Calculated properties

chalcopyrite CuInSe2 [I-42d], (110) surface, 6.1 Å film by HSE06 => computed band gap 1.47 eV; vs experiment: bulk CuInSe2 (chalcopyrite, I-42d): band gap 1.02 eV (approximate)
ordered Hf0.75Ti0.25S2 [P2/m], free-standing 2D crystal, 1L by HSE06 => computed band gap 1.64 eV
ordered Sn0.5Ge0.25Si0.25, thin (010)-oriented layer, ~8 Å thick, indexed on the ordered crystal's axes by r²SCAN => computed band gap 0.00 eV
cubic SrTiO3 by HSEsol => computed band gap 3.30 eV; vs experiment: band gap 3.2 eV (cubic perovskite)